crystal & symmetry & system & functional & remark & substitution energy [eV] \\
\hline
3R-tungsten disulphide & R3m, no. 160 & As dopant on a S site ($\mathrm{As_{S}}$) (site 1 of 2), 1 out of 24 & PET-OMAD-S+D3(BJ) (machine-learned potential) & - & 1.73 \\
GeSi2N4 & P21/m & O substituting for N (site 3 of 4), 1 in 16 & PW91 & doubtful: it includes the strain energy of another functional's geometry & -0.32 \\
cubic CaMg$_{7}$Si$_{4}$ & P$\bar{4}$3m, no. 215 & Bi dopant on a Mg site ($\mathrm{Bi_{Mg}}$) (site 1 of 3), 1 out of 14 & PET-MAD-S 1.6 (machine-learned potential) & - & 1.75 \\
C15 TaCo$_{2}$ & Fd$\bar{3}$m, no. 227 & Zr dopant on a Ta site ($\mathrm{Zr_{Ta}}$), 1 out of 8 & DFT (LDA) & doubtful: it includes the strain energy of another functional's geometry & -0.11 \\
monoclinic Si$_{3}$C$_{2}$Ge & P2$_{1}$, no. 4 & N dopant on a C site ($\mathrm{N_{C}}$) (site 1 of 2), 1 out of 8 & PET-OMat-S (machine-learned potential) & - & 0.09 \\
orthorhombic Sc$_{3}$AlN$_{4}$ & Pmmm, no. 47 & O dopant on a N site ($\mathrm{O_{N}}$) (site 2 of 3), +0.75% (100) biaxial strain ({110} of the parent cubic lattice), 1 out of 16 replaced & SevenNet-0 (machine-learned potential) & - & -3.27 \\
hexagonal ScCd$_{3}$ & P6$_{3}$/mmc, no. 194 & Lu dopant on a Sc site ($\mathrm{Lu_{Sc}}$), 1 out of 6 & optB88-vdW & doubtful: it includes the strain energy of another functional's geometry & 0.11 \\
orthorhombic TiTaAl$_{6}$ & Cmmm, no. 65 & Mo dopant on a Ta site ($\mathrm{Mo_{Ta}}$), 1 out of 4 & DFT (r2SCAN) & - & -0.03 \\
orthorhombic MoPt$_{2}$Si$_{3}$ & Pmc2$_{1}$, no. 26 & As dopant on a Si site ($\mathrm{As_{Si}}$) (next to 1 Mo, 5 Pt and 2 Si), 1 out of 12 & LAK & doubtful: it includes the strain energy of another functional's geometry & 1.04 \\
tetragonal zinc silicate & I$\bar{4}$2d, no. 122 & Ga dopant on a Si site ($\mathrm{Ga_{Si}}$), 1 out of 4 & DFT-PBEsol & - & 5.27 \\
AlGaO3 & P-1 & In substituting for Al, 1 in 6 & DFT-PBEsol & doubtful & 4.43 \\
CoCO3 & R-3c & Fe substituting for Co, 1 in 8 & DFT-PBE & - & -0.39 \\
triclinic MoTe$_{4}$Br & P$\bar{1}$, no. 2 & Sb dopant on a Te site ($\mathrm{Sb_{Te}}$) (site 1 of 4), 1 out of 16 & PBE+D3(BJ) & - & 0.73 \\
trigonal GeSi$_{5}$C$_{5}$Sn & P3m1, no. 156 & Bi dopant on a Si site ($\mathrm{Bi_{Si}}$) (site 1 of 5), 1 out of 20 & vdW-DF-C09 & doubtful: it includes the strain energy of another functional's geometry & 5.05 \\
hexagonal caesium cadmium bromide & P6$_{3}$/mmc, no. 194 & Sb dopant on a Cd site ($\mathrm{Sb_{Cd}}$), 1 out of 6 & PBEsol+D3 & doubtful: it includes the strain energy of another functional's geometry & 2.62 \\
trigonal zinc germanium nitride & P3m1, no. 156 & Fe dopant on a Ge site ($\mathrm{Fe_{Ge}}$), 1 out of 9 & DFT-PBEsol & doubtful: it includes the strain energy of another functional's geometry & 0.97 \\